{"formula": "pyrazine-bridged coordination polymer [Cd(NbOF5)(C4H4N2)2] strained by −2%", "xc": "PBE-D4", "pore-limiting diameter [Å]": 4.14, "E_b(CO2) [kJ/mol]": 42.0, "E_b(C2H2) [kJ/mol]": 47.3, "E_b(Xe) [kJ/mol]": 36.8}